Computed values

cleavage of the Si–H bond in SiH(SiH3)(OH)-H (Si cluster model) by aqueous OH⁻, 1 M etchant, 3 more waters treated explicitly, associative channel
functional: ωB97M-V/SMD//B3LYP-D4
remark: this method missed its lab check; the change with temperature is unreliable
activation free energy at 80 °C (largest rise from the reactants or any earlier minimum): 53.2 kJ mol⁻¹
log10(k_Eyring/s⁻¹) per bond at 80 °C with 1 mol/L etchant: 5.0

wet-chemical oxidation of the Si-H bond of SiF3-H by H2O2 with added HF in aqueous solution, 3 extra waters included explicitly, relative to the preassociated etchant at 1 M, multistep oxidation path
functional: ωB97M-V/SMD//B3LYP-D4
remark: this method missed its lab check; the change with temperature is unreliable
activation free energy at 80 °C (largest rise from the reactants or any earlier minimum): 89.4 kJ mol⁻¹
per-bond log10 TST rate (rate in s⁻¹) for 1 M preassociated etchant at T = 80 °C: -0.4

Si(NH2)2(OH)-NHSiH3 + H2O reaction in aqueous solution (Si–N cleavage, silicon nitride cluster model), in neat water with 2 additional explicit waters, associative route
functional: ωB97M-V/SMD//B3LYP-D4
remark: this method missed its lab check; the change with temperature is unreliable; ωB97M-V's Si-N barriers are far below those from measured etch rates
activation free energy at 80 °C (largest rise from the reactants or any earlier minimum): 74.7 kJ mol⁻¹
log₁₀(k_TST/s⁻¹) per bond (pure H₂O, 80 °C): 1.8
activation free energy at 160 °C (largest rise from the reactants or any earlier minimum): 89.6 kJ mol⁻¹
log₁₀(k_TST/s⁻¹) per bond (pure H₂O, 160 °C): 2.1

nucleophilic cleavage by F⁻ of the Si–N bond in the Si(NH2)2(OH)-NHSiH3 cluster model of Si3N4 in aqueous media, 1 M etchant, 6 more waters treated explicitly, associative channel
functional: ωB97M-V/SMD//B3LYP-D4
remark: this method missed its lab check; the change with temperature is unreliable; ωB97M-V's Si-N barriers are far below those from measured etch rates
activation free energy at 80 °C (largest rise from the reactants or any earlier minimum): 62.6 kJ mol⁻¹
log10(k_Eyring/s⁻¹) per bond at 80 °C with 1 mol/L etchant: 3.6

the aqueous cleavage of the Si-O bond of Si(OH)2-O in the ring Si(OH)2O(SiH2O)2 (a cluster model of strained SiO2) by H2F3⁻, 3 further explicit waters, etchant at 1 mol/L, associative path
functional: ωB97M-V/SMD//B3LYP-D4
remark: this method missed its lab check; the change with temperature is unreliable
activation free energy at 80 °C (largest rise from the reactants or any earlier minimum): 64.4 kJ mol⁻¹
log10(k_Eyring/s⁻¹) per bond at 80 °C with 1 mol/L etchant: 3.3

Ge(GeH3)3-GeH3 as a germanium cluster model, Ge-Ge bond oxidized by H2O2(aq) with HF(aq), 3 more explicit waters, c(etchant) = 1 mol/L, etchant preassembled, oxidation in one step
functional: ωB97M-V/SMD//B3LYP-D4
remark: this method missed its lab check; the change with temperature is unreliable; B3LYP-D4 and ωB97M-V disagree, so the saddle may be misplaced; probably too high, as this functional overestimates saddles with a long O-O bond; ωB97M-V's barriers for Ge and SiGe are far above those from measured etch rates
activation free energy at 80 °C (largest rise from the reactants or any earlier minimum): 175.4 kJ mol⁻¹
per-bond log10 TST rate (rate in s⁻¹) for 1 M preassociated etchant at T = 80 °C: -13.1

breaking of the Ge-Si bond in a cluster model of SiGe, GeH2F-SiH3, on reaction with F⁻ in the aqueous phase, 3 additional explicit water molecules, 1 M etchant, direct pathway without adduct formation
functional: ωB97M-V/SMD//B3LYP-D4
remark: this method missed its lab check; the change with temperature is unreliable; ωB97M-V's barriers for Ge and SiGe are far above those from measured etch rates
activation free energy at 80 °C (largest rise from the reactants or any earlier minimum): 153.2 kJ mol⁻¹
log10(k_Eyring/s⁻¹) per bond at 80 °C with 1 mol/L etchant: -9.8

aqueous cleavage of the Si-O bond of Si(CH3)2-O in the ring Si(CH3)2O(SiH2O) (a cluster model of a low-k organosilicate) by HF with H3O⁺, 3 additional explicit water molecules, 1 M preassociated etchant, associative pathway
functional: ωB97M-V/SMD//B3LYP-D4
remark: this method missed its lab check; the change with temperature is unreliable
activation free energy at 80 °C (largest rise from the reactants or any earlier minimum): 46.7 kJ mol⁻¹
per-bond log10 TST rate (rate in s⁻¹) for 1 M preassociated etchant at T = 80 °C: 6.0